Crystal	Symmetry	Theory	Volume per atom [A^3/atom]
Cs2SiH6	Fm-3m, no. 225	HSE06	17.3